Computed values

* ordered Hf0.5Ti0.5SeTe [P3m1, no. 156]: r²SCAN+rVV10 (remark: without LO-TO splitting) highest optical phonon frequency at Γ 283 cm^-1